Computed values

Within r2SCAN+rVV10, a free-standing (-111) film of 6 cation layers cut from monoclinic (P21/c) ZrO2 (bare, doped with 2 Y for Zr and 1 O vacancy per 44 Å² cell, dopants in the middle layers) (remark: not checked against measurements) is found to have a mean effective co-ordination number of yttrium of 6.45, an average nearest-neighbor bond length of Y of 2.274 Å, an average Bader charge on the yttrium atoms of 2.24 e, a closest Y···Y contact distance of 3.58 Å, a minimum distance between Y and the oxygen vacancy of 1.98 Å and an average change in host bond vectors far from the dopant sites of 0.06 Å.

an unsupported 6-cation-layer (100) slab cleaved from ferroelectric o-HfO2 (Pca21) (Y-doped in the second cation plane, 2 Hf replaced and 1 O removed per 1×2 cell of 51 Å², no adsorbates, polar axis c) was studied in r2SCAN+rVV10 (remark: not checked against measurements), where its mean effective co-ordination number of yttrium equals 5.8, its average nearest-neighbor bond length of Y equals 2.231 Å, its average Bader charge on the yttrium atoms equals 2.21 e, its closest Y···Y contact distance equals 3.67 Å, its minimum distance between Y and the oxygen vacancy equals 2.00 Å and its average change in host bond vectors far from the dopant sites equals 0.02 Å.

a free-standing (100) film of 6 cation layers cut from polar orthorhombic (Pca21) Hf0.5Zr0.5O2 (polar axis c, Hf and Zr in alternate planes, 1×2 cell, bare, doped with 2 Y for Hf and 1 O vacancy per 51 Å² cell, dopants in the second cation layer at the face with the lower vacuum level before doping) was studied in r2SCAN+rVV10 (remark: not checked against measurements; the doped film is only metastable), where its mean effective co-ordination number of yttrium equals 5.8, its average nearest-neighbor bond length of Y equals 2.231 Å, its average Bader charge on the yttrium atoms equals 2.21 e, its closest Y···Y contact distance equals 3.69 Å, its minimum distance between Y and the oxygen vacancy equals 2.00 Å and its average change in host bond vectors far from the dopant sites equals 0.02 Å.